Simulation summary

GFN1-xTB (tight binding) predicts that a neutral Si vacancy (site 1 of 3) in Si5C (space group I-4m2) (30-atom cell) has a density of states within about 0.4 eV of the Fermi level of 0.090 states/eV per atom. PBEsol predicts that Ga incorporated on the Si sublattice (GaSi) (site 1 of 3) in ordered TiGe0.5Si1.5 (space group C222, #21) (5.56% Ga) has a density of states within about 0.4 eV of the Fermi level of 0.397 states/eV per atom. RPBE gives ZrCo6Si6 (space group P6/mmm) (remark: doubtful: the average over energy may be far from the value at the Fermi level itself, and can even change the other way) a density of states within about 0.4 eV of the Fermi level of 0.593 states/eV per atom. PBE predicts that the chromium iron cobalt silicide CrFeCoSi (space group F-43m, #216) (remark: doubtful) has a density of states within about 0.4 eV of the Fermi level of 0.885 states/eV per atom, a spin polarisation near the Fermi level of 10.36 % and a largest spin moment on one atom of 2.345 μB.